| Formula | Symmetry | Method | Remark | Energy of formation [eV per atom] |
|---|---|---|---|---|
| Sr2LaSi6 | P6/mmm, hexagonal | AM05+SOC | doubtful: it includes the strain energy of another functional's geometry | -0.47 |
| BaSrGaGe | Amm2, orthorhombic | DFT-r2SCAN | - | -0.62 |